* SnS-type phase of monolayer SnS, at +2% biaxial strain, in a form with the polar displacement turned along the zigzag axis, on the polar form's lattice: PBEsol (remark: not checked against measurements) energy referenced to the polar state 6.15 meV per 4-atom cell
* monolayer of SnSe isostructural with SnS, in a form with no polar shift, on the polar form's lattice: LDA (remark: not checked against measurements; it has no polar well) energy referenced to the polar state 0.00 meV per 4-atom cell
* an SnS-type monolayer of GeS, at +2% biaxial strain, in a form with the polar displacement turned along the zigzag axis, on the polar form's lattice: PBEsol (remark: not checked against measurements) energy referenced to the polar state 124.57 meV per 4-atom cell
* monolayer of GeSe isostructural with SnS, at -2% strain along the zigzag axis with the other axis held, in a form with no polar shift, on the polar form's lattice: r2SCAN (remark: not checked against measurements; the gap closes away from the polar form, so it's sensitive to the k-mesh) energy referenced to the polar state 747.76 meV per 4-atom cell